Calculated properties

## Pd2CrO6 (space group P-1)
r²SCAN+rVV10 results
hole mass (at 9° from the normal to the bc plane): 1.4 m_e
hole mass (at 19° from [011]): 2.9 m_e
hole mass (at 14° from [01−1]): 10 m_e

## monoclinic CuAlTeSe (space group Cc)
r2SCAN meta-GGA results
band centre from the valence band top (filled shells, Te 5p): -3.19 eV
electrons per atom (filled shells, Se 4p): 4.7
band centre from the valence band top (filled shells, Se 4p): -3.99 eV

## rhombohedral ordered Mg0.75Hg0.25 (space group R32)
r2SCAN meta-GGA results
electrons per atom (filled shells, Hg 5d): 9.9
band centre from the Fermi level (filled shells, Hg 5d): -8.16 eV

## monoclinic CsLiCrO4 (cesium lithium chromate) (space group P21/c)
r2SCAN meta-GGA results
quadrupole coupling size (Li): 0.024 MHz
highest NQR line (Li): 0.012 MHz
field gradient Vzz (Cr): -0.41 ×10²¹ V/m²
field gradient's asymmetry (Cr): 0.85
quadrupole coupling size (Cr): 1.48 MHz
highest NQR line (Cr): 0.826 MHz

## rhombohedral Mg2Rh3Sn2 (space group R3m)
r2SCAN meta-GGA results
shear modulus: 58.7 GPa
Young's modulus: 153 GPa
Poisson ratio: 0.30
density: 8.12 g/cm³
hydrostatic bulk modulus: 129 GPa
universal anisotropy index: 0.08

## triclinic C7H9NO4S (space group P-1)
r²SCAN+rVV10 results
hole mass (at 10° from c): 2.2 m_e
hole mass (at 14° from the normal to the ac plane): 11 m_e
hole mass (at 6° from the normal to the bc plane): 17 m_e

## rhombohedral Zr3TaC2N2 (space group R-3m)
r2SCAN meta-GGA results
unscreened plasma energy of free electrons: 6.70 eV
least unscreened plasma energy over polarisations: 6.42 eV
lowest plasmon: 16.71 eV
plasmonic quality −ε1/ε2 at 633 nm: 2.4
sunlight absorbed by an opaque piece: 29 %
daylight through a 10 nm film: 73 %

## orthorhombic Zr2Si (dizirconium silicide) (space group Pnma)
r2SCAN meta-GGA results
nearest neighbours (Zr–Si): 2.72 Å

## orthorhombic LaAu2Zn4 (space group Cmmm)
r2SCAN meta-GGA results
colour CIELAB (L*): 83
colour CIELAB (a*): -2
colour CIELAB (b*): 0.00
colour CIELAB (C*): 2

## Y8As3PSe3 (space group R-3m)
r²SCAN+rVV10 results
shear modulus: 48.9 GPa
Young's modulus: 121 GPa
Poisson ratio: 0.24
density: 5.31 g/cm³
hydrostatic bulk modulus: 77.1 GPa
universal anisotropy index: 0.72

## Na3Sc2RhO6 (space group C2/m)
r2SCAN meta-GGA results
nearest neighbours (Rh–O): 2.11 Å
nearest neighbours (Sc–O): 2.12 Å
nearest neighbours (Na–O): 2.36 Å

## KLuS2 (space group P63/mmc)
r²SCAN+rVV10 results
nearest neighbours (Lu–S): 2.70 Å
nearest neighbours (K–S): 3.15 Å

## rhombohedral Sr3MgIr8 (space group R3m)
r2SCAN meta-GGA results
permittivity at 633 nm (ε1): -16
permittivity at 633 nm (ε2): 33

## cubic Fr2TlScF6 (space group Fm-3m)
r2SCAN meta-GGA results
electron density of states mass: 2.5 m_e
effective density of conduction states at 300 K: 1e+20 per cm³
distance to the next conduction band: 0.44 eV
hole mass: 1.4 m_e
hole density of states mass: 3.2 m_e
effective density of valence states at 300 K: 1.5e+20 per cm³

## orthorhombic LaMn2AmO6 (space group Pmc21)
r²SCAN+U results
hole mass (along c): 17 m_e
hole mass (along b): 32 m_e
hole mass (along a): 32 m_e

## rhombohedral Pd3Te2Se6 (space group R-3)
r2SCAN meta-GGA results
plasma frequency: 2.97 eV
rms Fermi velocity: 3.62 ×10⁵ m/s
resistivity times mean free path: 22.5 ×10⁻¹⁶ Ω m²
lowest plasma frequency: 2.67 eV
highest plasma frequency: 3.11 eV
resistivity times mean free path along best axis: 20.7 ×10⁻¹⁶ Ω m²

## tetragonal YGaSn (space group I41md)
r2SCAN meta-GGA results
colour CIELAB (L*): 77
colour CIELAB (a*): 5
colour CIELAB (b*): 6
colour CIELAB (C*): 8

## ZrVAl (space group Imma)
r2SCAN meta-GGA results
field gradient Vzz (Zr): -4.28 ×10²¹ V/m²
field gradient's asymmetry (Zr): 0.23
quadrupole coupling size (Zr): 18.2 MHz
highest NQR line (Zr): 5.40 MHz
field gradient Vzz (V): -1.56 ×10²¹ V/m²
field gradient's asymmetry (V): 0.30

## trigonal Tb2O2S (terbium oxysulfide) (space group P-3m1)
r2SCAN meta-GGA results
distance to the next valence band: 0.00 eV

## orthorhombic V2CrSi6 (space group C222)
r2SCAN meta-GGA results
magnetic moment: 0.21 μB/atom

## monoclinic Hf2Ta3Ge4 (space group P21/c)
r2SCAN meta-GGA results
states at the Fermi level per eV per atom of its element (Hf 5d): 0.43
states at the Fermi level per eV per atom of its element (Ta 5d): 0.50
states at the Fermi level per eV per atom of its element (Ge 4s): 0.008
states at the Fermi level per eV per atom of its element (Ge 4p): 0.090

## tetragonal La2Ir4CuSi3 (space group P-4m2)
r2SCAN meta-GGA results
electrons per atom (filled shells, La 5d): 2.2
band centre from the Fermi level (filled shells, La 5d): -3.17 eV
electrons per atom (filled shells, La 4f): 0.2
band centre from the Fermi level (filled shells, La 4f): -2.26 eV
electrons per atom (filled shells, Ir 5d): 8.1
band centre from the Fermi level (filled shells, Ir 5d): -3.22 eV

## tetragonal BaMg2AgSi (space group I4mm)
r2SCAN meta-GGA results
mean Bader basin volume (Ba): 28.1 Å³
mean Bader basin volume (Mg): 8.9 Å³
mean Bader basin volume (Ag): 39.3 Å³
mean Bader basin volume (Si): 41.1 Å³

## MnTi4Te8 (space group C2/m)
r²SCAN+rVV10 results
field gradient Vzz (Mn): -2.11 ×10²¹ V/m²
field gradient's asymmetry (Mn): 0.20
quadrupole coupling size (Mn): 16.8 MHz
highest NQR line (Mn): 5.00 MHz